First-principles data

Task: estimate the DFT (LDA) result for Al2 Br2 S1 Se1 [P-1, No. 2] (remark: doubtful: it relaxed to a cell whose proportions differ from the given one's by over 8%).
Answer: hole mass (harmonic mean over directions) 0.790 m_e, shear modulus (Hill average) 10.28 GPa, Young's modulus (Hill average) 25.90 GPa and Poisson's ratio (Hill average) 0.259

Task: estimate the AK13 result for Cl5 Cs2 I1 Th1 [I4mm, No. 107].
Answer: hole mass (harmonic mean over directions) 2.131 m_e

Task: estimate the DFT (r2SCAN) result for In4 O9 Sr3 [R32, No. 155] (remark: doubtful).
Answer: hole mass (harmonic mean over directions) 1.956 m_e

Task: estimate the r2SCAN+D3(BJ) result for Hf2 S3 Se3 Sn1 [P3m1, No. 156].
Answer: hole mass (harmonic mean over directions) 0.286 m_e

Q: What does r2SCAN+D3(BJ) give for Mg3Zn4Te7 [R3m]?
A: The hole mass (harmonic mean over directions) is 0.350 m_e.

Q: What does AK13 give for Cs1 Na1 Te1 [F-43m, No. 216] (remark: doubtful)?
A: The hole mass (harmonic mean over directions) is 3.450 m_e.

Task: estimate the MS1 result for Ba4 Bi1 Br1 S1 Te1 [I-4m2, No. 119].
Answer: hole mass (harmonic mean over directions) 0.403 m_e

Q: What does WC give for Au1 K3 S1 Se1 [R3c, No. 161]?
A: The hole mass (harmonic mean over directions) is 2.753 m_e.

Q: What does DFT-PBEsol give for Al4 As3 Sb1 [Pmm2, No. 25] (remark: doubtful)?
A: The hole mass (harmonic mean over directions) is 0.356 m_e.

Q: What does DFT (r2SCAN) give for Hg3 Se7 Zn4 [R3, No. 146]?
A: The hole mass (harmonic mean over directions) is 0.155 m_e.

Q: What does SCAN+rVV10 give for Al1 In1 S2 [P-1, No. 2]?
A: The hole mass (harmonic mean over directions) is 0.535 m_e.

Q: What does DFT (r2SCAN) give for Ge1 Hf1 O8 Sn2 [Immm, No. 71]?
A: The hole mass (harmonic mean over directions) is 1.613 m_e.